In the lab, bulk GaSb (cubic, F-43m) shows a band gap of 0.72 eV (300 K). When the zincblende GaSb(110) surface (17.6 Å film) is calculated with GGA-PBE, the computed band gap is 0.40 eV.
When the As2 Ga5 P2 Sb1(11-20) surface (R3m) (6.1 Å film) is calculated with GGA-PBE, the surface energy is 0.56 J/m2.
We ran PBE0 on smithsonite (ZnCO3) (R-3c) and found that its computed widest gap near the Fermi level is 6.535 eV and its computed gap between filled and empty levels is 6.535 eV.
We ran PET-OMAD-S (machine-learned potential) on the Li_i[0] defect in Al1 Ga3 Sb4 (P-43m) (32-atom cell, from the pure elements) and found that its formation energy is -0.68 eV.